Calculated properties

crystal; symmetry; system; functional; remark; electronic DOS in a window of about ±0.2 eV centered on the Fermi energy [states/eV per atom]
tantalum tungsten nitride TaWN₂; Pmn2₁; (100) surface plane, 6.1 Å film; r2SCAN; -; 0.316
hafnium nitride HfN; P6₃/mmc; (10-10) surface plane, 13.6 Å film; rVV10; -; 0.338
chromium niobium carbide CrNbC₂; P-6m2; (11-20) surface plane, 7.3 Å film; PBE; doubtful; 0.853
MoN; -; (11-20) film, about 9 Å thick, with W for the outermost Mo; PBEsol; -; 0.650